First-principles data

compound	system	theory	d(Ir-C) to the leaving ligand in the reactant [Å]	total Wiberg-Mayer bond index to the leaving ligand	inverse compliance constant of the breaking bond [N/m]	Bader charge of the leaving ligand in the reactant [e]	unrelaxed electronic dissociation energy [kJ mol⁻¹]
the gas-phase reaction Ir(iPr-amd)(CO)2 → Ir(iPr-amd)(CO) + CO	iPr-amd: N,N'-diisopropylacetamidinato	PBE0-D3(BJ)	1.840	1.14	437	-0.18	328
gas-phase reaction IrCp(CO)(thf) → IrCp(thf) + CO	thf: tetrahydrofuran	PBE0-D3(BJ)	1.806	1.37	487	-0.34	339